Calculated properties

1. BaMg5Cu2 [Immm]: r2SCAN Im ε_inter at ħω = 0.5 eV 90, Im ε_inter at ħω = 0.75 eV 57, Im ε_inter at ħω = 1 eV 32, Im ε_inter at ħω = 1.25 eV 22, Im ε_inter at ħω = 1.5 eV 17, Im ε_inter at ħω = 2 eV 11
2. NiPdSn [P21/m]: r2SCAN Im ε_inter at ħω = 3 eV 11, Im ε_inter at ħω = 5 eV 8.4